{"formula": "HfZrTiTeS5", "sg": "P1", "xc": "optB86b-vdW", "remark": "doubtful: it includes the strain energy of another functional's geometry", "enthalpy of mixing ΔH_mix from the R3 end members HfZrTiS6 and HfZrTiTe6 [meV/atom]": 10.46}
{"formula": "HfZrTiTe3S3", "sg": "P1", "xc": "optB86b-vdW", "remark": "doubtful: it includes the strain energy of another functional's geometry", "enthalpy of mixing ΔH_mix from the R3 end members HfZrTiS6 and HfZrTiTe6 [meV/atom]": 14.51}